First-principles data

ωB97X-D3(BJ) gives the transition state of the gas-phase reaction Al(CH3)3 + Si(OH)3(Si(OH)3) → Al(Si(OH)3)(CH3)2 + Si(OH)3(CH3) (singlet path, step 2 of 2; second reactant: a molecular model of an oxygen vacancy, which is an Si-Si bond; surface modeled: silica) (remark: another of the model's groups binds in the highest saddle, which may lie too low) a r_Al–C (bond cleaved in the reaction) of 3.88 Å, an interatomic distance for the Si–Si bond that undergoes cleavage of 2.97 Å, a Mayer BO for the Si-Si bond that undergoes cleavage of 0.35, a distance between the Al and Si atoms that become bonded in the reaction of 2.47 Å and a bond order (Mayer) of the Al–Si bond formed on going from reactants to products of 0.53.
ωB97X-D3(BJ) predicts that the reactant complex of the gas-phase protolysis AlH(CH3)F + HF → AlHF2 + CH4 (singlet) has a r_Al–C (bond cleaved in the reaction) of 1.94 Å, an Al-C Mayer bond order (bond broken by the reaction) of 1.09, a r_H–F (bond cleaved in the reaction) of 0.96 Å, a H-F Mayer bond order (bond broken by the reaction) of 0.84, a distance between the Al and F atoms that become bonded in the reaction of 2.09 Å and a bond order (Mayer) of the Al–F bond formed on going from reactants to products of 0.33.
ωB97X-D3(BJ) gives the transition state of the gas-phase protolysis Al(CH3CH(CH3)O)(CH3)2 + N2H4 → Al(CH3CH(CH3)O)(NH2NH)(CH3) + CH4 (singlet path) an Al-C distance (breaking bond) of 2.18 Å, a bond order (Mayer) of the Al–C bond undergoing cleavage of 0.59, a H-N distance (breaking bond) of 1.35 Å, a bond order (Mayer) of the H–N bond undergoing cleavage of 0.37, a length of the forming Al–N bond of 1.90 Å and a BO_Mayer(Al–N) of the forming bond of 0.80.
ωB97X-D3(BJ) predicts that the vapor-phase conversion of Al(CH3)2Cl to Al(CH3C(O)O)(CH3)Cl by protonolysis with CH3C(O)OH (byproduct CH4) has a first reactant's reacting Al–C bond length of 1.94 Å, a Mayer bond order of the first reactant's reacting aluminum–carbon bond of 1.10, an Al partial charge in the first reactant (Hirshfeld scheme) of 0.58 e, a bond distance d(H–O) (reactant 2, reacting bond) of 0.97 Å and a H–O Mayer bond order in the second reactant (reacting bond) of 0.95.
ωB97X-D3(BJ) predicts that Al(CH3CH(CH3)O)(CH3)I(g) + HI(g) → Al(CH3CH(CH3)O)I2(g) + CH4(g) has a first reactant's reacting Al–C bond length of 1.93 Å, a Mayer bond order of the first reactant's reacting aluminum–carbon bond of 1.14, an Al partial charge in the first reactant (Hirshfeld scheme) of 0.55 e, a bond distance d(H–I) (reactant 2, reacting bond) of 1.61 Å and a H–I Mayer bond order in the second reactant (reacting bond) of 0.99.
ωB97X-D3(BJ) gives the transition state of the gas-phase protolysis AlH(CH3CH(CH3)O)(CH3) + H2 → AlH2(CH3CH(CH3)O) + CH4 (reaction path with 2S+1 = 1) an Al-C distance (breaking bond) of 2.10 Å, a bond order (Mayer) of the Al–C bond undergoing cleavage of 0.67, a breaking H-H bond distance of 1.07 Å, a Mayer bond order (MBO) of the H–H bond being broken of 0.38, a length of the forming Al–H bond of 1.75 Å and a BO_Mayer(Al–H) of the forming bond of 0.48.
ωB97X-D3(BJ) predicts that the transition state of the gas-phase ligand exchange Ti(N(CH3)2)3Cp + AlCl3 → Ti(N(CH3)2)3Cl + AlCpCl2 (reaction path with 2S+1 = 1) has a length of the forming Al–C bond of 2.03 Å and a BO_Mayer(Al–C) of the forming bond of 0.83.
ωB97X-D3(BJ) gives the transition state of the gas-phase protolysis Al(CH3)3 + CH3CH2OH → Al(CH3CH2O)(CH3)2 + CH4 (singlet path) an Al-C distance (breaking bond) of 2.14 Å, a bond order (Mayer) of the Al–C bond undergoing cleavage of 0.66, a H-O distance (breaking bond) of 1.19 Å, a bond order (Mayer) of the H–O bond undergoing cleavage of 0.47, a length of the forming Al–O bond of 1.88 Å and a BO_Mayer(Al–O) of the forming bond of 0.60.
ωB97X-D3(BJ) predicts that the gas-phase reaction AlH(CH3O)(CH3) + CH3OH → AlH(CH3O)2 + CH4 has a first reactant's reacting Al–C bond length of 1.94 Å, a Mayer bond order of the first reactant's reacting aluminum–carbon bond of 1.09, an Al partial charge in the first reactant (Hirshfeld scheme) of 0.58 e, a bond distance d(H–O) (reactant 2, reacting bond) of 0.96 Å and a H–O Mayer bond order in the second reactant (reacting bond) of 0.98.
ωB97X-D3(BJ) predicts that the TS for the homogeneous vapor-phase exchange of ligands that converts Sn(CH3)4 and AlCl3 into Sn(CH3)3Cl and Al(CH3)Cl2 (reaction path with 2S+1 = 1) has a length of the forming Al–C bond of 2.01 Å and a BO_Mayer(Al–C) of the forming bond of 0.82.
ωB97X-D3(BJ) gives the TS for the homogeneous vapor-phase exchange of ligands that converts AlH(CH3)Cl and SiH4 into AlH2Cl and SiH3CH3 (reaction path with 2S+1 = 1) an Al-C distance (breaking bond) of 2.06 Å, a bond order (Mayer) of the Al–C bond undergoing cleavage of 0.66, a Si-H distance (breaking bond) of 1.70 Å, a bond order (Mayer) of the Si–H bond undergoing cleavage of 0.44, a length of the forming Al–H bond of 1.65 Å and a BO_Mayer(Al–H) of the forming bond of 0.47.
ωB97X-D3(BJ) gives the reactant complex of the gas-phase ligand exchange Ir(CH2CHCHCH2)Cp + Al(CH3)3 → Ir(CH2CHCHCH2)(CH3) + Al(CH3)2Cp (total electron spin 0) a distance between the Al and C atoms that become bonded in the reaction of 2.99 Å and a bond order (Mayer) of the Al–C bond formed on going from reactants to products of 0.03.
ωB97X-D3(BJ) predicts that the transition state of the gas-phase ligand exchange AlH(CH3)2 + TiCl4 → AlH(CH3)Cl + Ti(CH3)Cl3 (singlet path) has an Al-C distance (breaking bond) of 2.81 Å, a bond order (Mayer) of the Al–C bond undergoing cleavage of 0.14, a Ti-Cl distance (breaking bond) of 3.40 Å, a bond order (Mayer) of the Ti–Cl bond undergoing cleavage of 0.09, a length of the forming Al–Cl bond of 2.12 Å and a BO_Mayer(Al–Cl) of the forming bond of 1.08.